First-principles data

crystal & symmetry & method & result \\
\hline
LaBiSb$_4$ & P2$_1$/m & DFT-r2SCAN & formation energy -0.50 eV per atom \\
TcOF2 & I4/mcm & r²SCAN+rVV10 & calculated minimum direct band gap 0.21 eV \\
copper(I) tetrathiomolybdate & I$\bar{4}$2m & DFT-PBE & ρ 3.35 g/cm³; ΔE vs. competing phases 30 meV atom⁻¹; cohesive energy (E$_{coh}$) 4.12 eV per atom \\
GdGa$_6$ & P4/nbm & DFT-r2SCAN & magnetic moment per atom 0.00 μB per atom \\